With PET-OMat-S (machine-learned potential), we obtain for RuIrNi (space group I4mm, tetragonal) an E_form of 0.0 eV per atom.
With PET-OMAD-S+D3(BJ) (machine-learned potential), we obtain for Sc₅AlN₆ (space group C2/m, monoclinic) an E_form of -2.1 eV per atom.
Calculations on Eu2SnO4 (space group P42/ncm) with PBE+U yield an E_form of -2.8 eV per atom.
Calculations on Ti₃MoSi₄ (space group Pmmm, orthorhombic) with LDA yield an E_form of -0.5 eV per atom.
Calculations on Co₃Ti₂Si₄ (space group P3̄m1, trigonal) with PBEsol yield an E_form of -0.5 eV per atom.
With PBEsol, we obtain for KBiZr₂O₆ (space group C2/m, monoclinic) (remark: doubtful: it includes the strain energy of another functional's geometry) an E_form of -2.6 eV per atom.
In experiments on BaTiO3 (P4mm), the formation enthalpy is -1659.8 kJ/mol (298 K). Calculations on BaTiO₃ (space group Amm2, orthorhombic) with PBE yield an E_form of -3.1 eV per atom.
Calculations on Cr₃In₂ (space group R3̄m, rhombohedral) with PBEsol (remark: doubtful: it includes the strain energy of another functional's geometry) yield an E_form of 0.3 eV per atom.
With MACE-MPA-0 (machine-learned potential), we obtain for Li₂SeO (space group P6₃mc, hexagonal) an E_form of -1.1 eV per atom.
As measured, GaAs (F-43m) has a formation enthalpy of -71 kJ/mol (298 K). With r2SCAN, we obtain for wurtzite GaAs (space group P6₃mc, hexagonal) an E_form of -0.4 eV per atom.
With MACE-MPA-0 (machine-learned potential), we obtain for YAlGe (space group Cmcm, orthorhombic) an E_form of -0.7 eV per atom.
Calculations on HfNb₂TiC₄ (space group R3m, rhombohedral) with PET-OMat-S (machine-learned potential) yield an E_form of -0.7 eV per atom.
With PET-OMat-S (machine-learned potential), we obtain for Pb₃SSeTe (space group I4mm, tetragonal) an E_form of -0.5 eV per atom.
With PBE+D3(BJ), we obtain for AlB3N2P2 (space group P3m1) an E_form of -0.2 eV per atom.
With PBEsol, we obtain for NbMoC (space group P4/nmm) an E_form of -0.4 eV per atom.
Calculations on CdZnSeTe (space group P3m1, trigonal) with SevenNet-l3i5 (machine-learned potential) yield an E_form of -0.5 eV per atom.